DFT results

compound	space group	case	functional	remark	result
Pd3CuZn2	P4/mmm	-	r²SCAN-L	-	DOS within ~0.2 eV of E$_{F}$ 0.287 states/eV per atom
Mg$_{7}$Sn	Fm$\bar{3}$m, #225	-	r²SCAN	doubtful: the k-mesh, or the interpolation on it, may be too coarse	DOS within ~0.2 eV of E$_{F}$ 0.443 states/eV per atom
VNi$_{5}$	C2/m, #12	-	LDA	-	DOS within ~0.2 eV of E$_{F}$ 1.041 states/eV per atom
YTiS	P4/nmm, #129	-	LDA	-	DOS within ~0.2 eV of E$_{F}$ 1.111 states/eV per atom; spin polarisation near the Fermi level -19.76 %; largest local spin magnetic moment μ$_{spin}$ 0.162 μB
Rh2Ge	P-62m	on the lattice of Pd2Ge	r²SCAN	-	DOS within ~0.2 eV of E$_{F}$ 1.103 states/eV per atom
ScMoV4	F-43m	on the lattice of ScMoCr4	HSE	-	DOS within ~0.2 eV of E$_{F}$ 1.395 states/eV per atom
Sr$_{2}$PdPt	R3m, #160	using the Sr$_{2}$PdCu cell parameters	GGA-PBEsol	-	DOS within ~0.2 eV of E$_{F}$ 0.637 states/eV per atom; ⟨v$_{F}$⟩ 2.682 10⁵ m/s
Zn$_{2}$LaAs$_{2}$	P$\bar{3}$m1, #164	-	r²SCAN	-	DOS within ~0.2 eV of E$_{F}$ 0.354 states/eV per atom; free-carrier plasma energy averaged over all directions 3.934 eV; ab-plane unscreened plasma frequency 4.715 eV; unscreened plasma frequency along c 1.400 eV; direction-averaged ρλ 19.95 10⁻¹⁶ Ω m²; in-plane ρλ product 14.07 10⁻¹⁶ Ω m²
Ta$_{2}$Al$_{3}$In	Fmmm, #69	-	OFR2	-	DOS within ~0.2 eV of E$_{F}$ 0.585 states/eV per atom
TaIrNiZn	I$\bar{4}$m2, #119	-	GGA-PBEsol	-	DOS within ~0.2 eV of E$_{F}$ 0.436 states/eV per atom; ⟨v$_{F}$⟩ 1.970 10⁵ m/s; arithmetic mean of the Voigt and Reuss shear moduli 72.29 GPa; Young's modulus E in the Hill approximation 197.2 GPa; elastic stiffness coefficient c$_{11}$ 266.0 GPa; elastic stiffness coefficient c$_{12}$ 227.4 GPa
PbP	P$\bar{3}$m1, #164	-	LDA	-	DOS within ~0.2 eV of E$_{F}$ 0.573 states/eV per atom; ⟨v$_{F}$⟩ 7.313 10⁵ m/s
SrMgAgSn2	I-4m2	-1.5% uniaxial strain along [001]	HSE03	-	DOS within ~0.2 eV of E$_{F}$ 0.204 states/eV per atom; energy relative to the unstrained structure 1.611 meV/atom; tension-positive uniaxial stress -1.266 GPa